Calculations on the (11-20) facet of rhombohedral Ru<sub>5</sub>Mo<sub>2</sub> [R-3m] (6.7 Å film) with vdW-DF3-opt1 (remark: doubtful: it includes the strain energy of another functional's geometry) yield a specific surface energy of 3.02 J/m2.

Calculations on the (100) facet of triclinic Pd<sub>13</sub>Si<sub>2</sub> [P-1] (9.7 Å film) with r2SCAN+SOC (remark: doubtful: it includes the strain energy of another functional's geometry) yield a specific surface energy of 1.73 J/m2.

Calculations on the (110) facet of tetragonal Ag<sub>5</sub>Ti<sub>2</sub> [I4/mmm] (4.1 Å film) with r2SCAN+rVV10 (remark: doubtful: it includes the strain energy of another functional's geometry) yield a specific surface energy of 1.63 J/m2.

Experiment gives Al2O3 (phase not stated) a mean surface energy of 0.9 J/m². Calculations on the (10-10) facet of hexagonal Al<sub>2</sub>O<sub>3</sub> [P6<sub>3</sub>/mmc] (10.5 Å film) with MACE-MPA-0 (machine-learned potential) yield a specific surface energy of 1.44 J/m2.